DFT results

The reaction O-H* + RuCpEt(CO)2 → O-Ru(C5H5)(CO)2* + C2H6 (RuCpEt(CO)2 = dicarbonyl(cyclopentadienyl)(ethyl)ruthenium) on OH-terminated a-WO3 (4.1 OH/nm²) as a model for tungsten native oxide (1.46 nm² surface unit cell) was studied in r2SCAN+rVV10 (remark: one patch of a glass that a learned potential made), where its newly formed Ru-O bond length in the product equals 2.04 Å.

Within r2SCAN+rVV10, the reaction O-H* + Ru(EtCp)(dmpd) → O-Ru(EtCp)* + Hdmpd (first ligand exchange; dmpd = 2,4-dimethylpentadienyl) on hydroxylated (-111) surface of monoclinic HfO2, bearing 2.3 terminal and 2.3 bridging OH groups per square nanometre (surface cell area 1.31 nm²) is found to have a new Ru-O bond length in the product of 1.86 Å.

Within r2SCAN+rVV10, the reaction O-H* + Ru(EtCp)(dmpd) → O-Ru(EtCp)* + Hdmpd (Ru(EtCp)(dmpd) = (2,4-dimethylpentadienyl)(ethylcyclopentadienyl)ruthenium) on β-Si3N4(0001) surface terminated with 6.0 OH nm⁻² and 6.0 NH nm⁻² (1.50 nm² surface unit cell) (remark: the slab has a lower form) is found to have a newly formed Ru-O bond length in the product of 1.91 Å.

Within r2SCAN+rVV10, the reaction O-H* + RuCp2 → O-Ru(C5H5)* + CpH (RuCp2 = bis(cyclopentadienyl)ruthenium) on non-crystalline Ta2O5 with 4.7 surface OH groups per square nanometer (1.27 nm² surface unit cell) (remark: one patch of a glass that a learned potential made; the slab has a lower form) is found to have a newly formed Ru-O bond length in the product of 2.06 Å.

The reaction Ru(chd)(CO)3 → Ru(chd)(CO)2* + CO (Ru(chd)(CO)3 = tricarbonyl(1,3-cyclohexadiene)ruthenium) on non-crystalline SiO2 with 4.1 surface OH groups per square nanometer (1.45 nm² surface unit cell) was studied in r2SCAN+rVV10 (remark: one patch of a glass that a learned potential made; the slab has a lower form), where its newly formed Ru-O bond length in the product equals 2.40 Å.

The reaction O-H* + Ru(dmpd)2 → O-Ru(dmpd)* + Hdmpd (Ru(dmpd)2 = bis(2,4-dimethylpentadienyl)ruthenium) on Cu2O(100) with 5.6 bridging OH per nm² (a model of copper's native oxide) (1.43 nm² cell) was studied in r2SCAN+rVV10, where its newly formed Ru-O bond length in the product equals 2.01 Å.